| formula | space group | system | functional | remark | result |
|---|---|---|---|---|---|
| Y5CN4 | #166 | - | SG4 | - | density of states within about 0.4 eV of the Fermi level 0.258 states/eV per atom |
| intermetallic CrNi14Ga | #123 | neutral missing Ni atom (site 1 of 5), calculated in a cell of 32 atoms | DFT (r2SCAN) | - | density of states within about 0.4 eV of the Fermi level 1.057 states/eV per atom; spin polarisation near the Fermi level -40.15 %; net spin moment of the cell 20.82 μB; largest spin moment on one atom 2.628 μB |
| α-Ta2C | P-3m1 | Ir substituting for Ta, 5.56% Ir | DFT (r2SCAN) | - | density of states within about 0.4 eV of the Fermi level 0.315 states/eV per atom |
| intermetallic Ca5Cu2Cd | #69 | Li atom occupying a Cd lattice site, 1 out of 4 | hybrid DFT (HSE06) | - | density of states within about 0.4 eV of the Fermi level 0.573 states/eV per atom |
| Si4C3Ge | Pm | neutral Ge vacancy (site 2 of 2), 32-atom cell | SCAN | - | density of states within about 0.4 eV of the Fermi level 0.104 states/eV per atom |
| TaNb3Ru2 | Amm2 | - | optB86b-vdW | doubtful: the average over energy may be far from the value at the Fermi level itself, and can even change the other way | density of states within about 0.4 eV of the Fermi level 0.884 states/eV per atom |
| Ni2PtPdCo2Fe6 | #8 | - | DFT (PBEsol) | - | density of states within about 0.4 eV of the Fermi level 1.073 states/eV per atom; spin polarisation near the Fermi level -29.19 %; largest spin moment on one atom 2.700 μB; energy of mixing from Fe3CoPtNi and Fe3CoPdNi in the Amm2 structure -2.269 meV/atom |
| La2CuCoGe4 (lanthanum copper cobalt germanide) | #6 | - | DFT-LDA | - | density of states within about 0.4 eV of the Fermi level 0.462 states/eV per atom |
| SrCuP (strontium copper phosphide) | #187 | neutral missing P atom, calculated in a cell of 24 atoms | DFT (r2SCAN) | - | density of states within about 0.4 eV of the Fermi level 0.312 states/eV per atom |
| ordered TiTa0.5Nb0.5C2 | #166 | - | LAK | - | density of states within about 0.4 eV of the Fermi level 0.279 states/eV per atom |
| GaAl4Se7 (gallium aluminum selenide) | #31 | neutral Al on the Se site (site 1 of 4), calculated in a cell of 24 atoms | r2SCAN+SOC | - | density of states within about 0.4 eV of the Fermi level 0.128 states/eV per atom |
| intermetallic SmZn2Al2 | #139 | - | hybrid DFT (HSE06) | not the ground state | density of states within about 0.4 eV of the Fermi level 0.536 states/eV per atom; spin polarisation near the Fermi level 42.96 %; largest spin moment on one atom 5.796 μB |
| SnZrNb2S8 (tin zirconium niobium sulfide) | #156 | Cu atom occupying a Sn lattice site, 1 out of 4 | vdW-DF2 | - | density of states within about 0.4 eV of the Fermi level 0.441 states/eV per atom |
| C11b AlCr2 | #139 | Ni atom occupying a Cr lattice site, 1 out of 18 | DFT (r2SCAN) | - | density of states within about 0.4 eV of the Fermi level 0.660 states/eV per atom |
| PdCu2Se4 (palladium copper selenide) | #74 | - | r2SCAN+D3(BJ)-ATM | - | density of states within about 0.4 eV of the Fermi level 0.603 states/eV per atom |
| ordered TaMoSe2.5Te1.5 | #156 | neutral interstitial Ta, calculated in a cell of 36 atoms | rVV10 | doubtful: the cells may differ in a second way, such as a distortion that only some of them made, so their differences needn't come from the stated change | density of states within about 0.4 eV of the Fermi level 0.441 states/eV per atom; net spin moment of the cell 0.000 μB; largest spin moment on one atom 0.000 μB |
| intermetallic Mg2Pd8Zn | #123 | Li atom occupying a Pd lattice site (site 1 of 3), 1 out of 32 | DFT (r2SCAN) | - | density of states within about 0.4 eV of the Fermi level 0.602 states/eV per atom |
| intermetallic Ta2NbW3 | #12 | - | hybrid DFT (HSE06) | - | density of states within about 0.4 eV of the Fermi level 0.626 states/eV per atom |
| intermetallic Mg2Ga | #189 | - | DFT-LDA | - | density of states within about 0.4 eV of the Fermi level 0.318 states/eV per atom |
| intermetallic MgTi2Sn | #123 | - | DFT (r2SCAN) | - | density of states within about 0.4 eV of the Fermi level 0.921 states/eV per atom |
| BaScP2O8 | P-3m1 | Sb substituting for P, 1 in 6 | HLE17 | - | density of states within about 0.4 eV of the Fermi level 0.807 states/eV per atom |
| Ti2C (titanium carbide) | #141 | Si atom occupying a C lattice site, 1 out of 8 | hybrid DFT (HSE06) | - | density of states within about 0.4 eV of the Fermi level 0.361 states/eV per atom |
| Nb5Ge2Sb | #140 | neutral Sb on the Nb site (11-fold site), calculated in a cell of 32 atoms | DFT (r2SCAN) | - | density of states within about 0.4 eV of the Fermi level 0.521 states/eV per atom |
| Sr4SnP | P4/mmm | neutral Sn-on-P antisite, 24-atom cell | DFT (PBEsol) | - | density of states within about 0.4 eV of the Fermi level 0.398 states/eV per atom |
| SnHf4C2As | #187 | neutral interstitial Sn, calculated in a cell of 32 atoms | MS0 | doubtful: the average over energy may be far from the value at the Fermi level itself, and can even change the other way | density of states within about 0.4 eV of the Fermi level 0.341 states/eV per atom |
| intermetallic Ta2Ni3Al | #194 | - | v2-sregTM | - | density of states within about 0.4 eV of the Fermi level 1.163 states/eV per atom |
| intermetallic FePt2Ni | #123 | Ge atom occupying a Fe lattice site, 1 out of 8 | DFT (r2SCAN) | - | density of states within about 0.4 eV of the Fermi level 0.625 states/eV per atom; spin polarisation near the Fermi level -57.46 %; net spin moment of the cell 36.98 μB; largest spin moment on one atom 3.503 μB |
| Sc8GeAs5 | #82 | - | SCAN+rVV10 | - | density of states within about 0.4 eV of the Fermi level 0.848 states/eV per atom |
| Zr4P3S | #166 | neutral missing S atom, calculated in a cell of 32 atoms | DFT (r2SCAN) | - | density of states within about 0.4 eV of the Fermi level 0.469 states/eV per atom |
| V2PdAgS4 | P-3m1 | - | hybrid DFT (HSE06) | - | density of states within about 0.4 eV of the Fermi level 0.237 states/eV per atom |
| intermetallic Mo2NiAl9 | #1 | neutral missing Al atom (site 4 of 5), calculated in a cell of 36 atoms | DFT (r2SCAN) | - | density of states within about 0.4 eV of the Fermi level 0.446 states/eV per atom |
| Ba3Sc2BiO9 (barium scandium bismuth oxide) | #164 | neutral Sc on the Ba site (site 1 of 2), calculated in a cell of 30 atoms | vdW-DF3-opt1 | - | density of states within about 0.4 eV of the Fermi level 0.498 states/eV per atom |